Computed values

tetragonal YRhAl5 [P4/mmm, #123], neutral Rh-site vacancy, 56-atom supercell, elemental reference states
functional: r2SCAN+rVV10+SOC
remark: doubtful
ΔEf: 4.09 eV

tetragonal BaGa3Al4 [P4/mmm, #123], neutral Ga-site vacancy (8-fold site), 32-atom supercell, elemental reference states
functional: HSE06
remark: doubtful: it includes the strain energy of another functional's geometry
ΔEf: 0.51 eV

Sr2MoAlO6 [Fm-3m], neutral O interstitial, 40-atom cell, from the pure elements
functional: LDA
remark: doubtful: it includes the strain energy of another functional's geometry
ΔEf: 0.34 eV

tetragonal LaPdIn4Ga2 [P4/mmm, #123], neutral interstitial C, 32-atom supercell, elemental reference states
functional: PBEsol
ΔEf: 2.90 eV

Zr3NbC2N2 [R-3m], neutral Zr vacancy (next to 3 C and 3 N), 32-atom cell, from the pure elements
functional: r2SCAN
ΔEf: 4.63 eV

Fe13Co3 [P4/mmm], neutral Fe vacancy (site 1 of 4), 32-atom cell, Fe-rich
functional: PBEsol
ΔEf: 2.11 eV

triclinic Be2H3BO5 [P1, #1], neutral H-site vacancy (site 1 of 3), 33-atom supercell, elemental reference states
functional: r2SCAN+D3(BJ)
ΔEf: 3.36 eV

trigonal Hf2TiSe3Te3 [P3m1, #156], neutral Te-site vacancy (site 3 of 3), 36-atom supercell, elemental reference states
functional: r2SCAN+D3(BJ)-ATM
ΔEf: 2.72 eV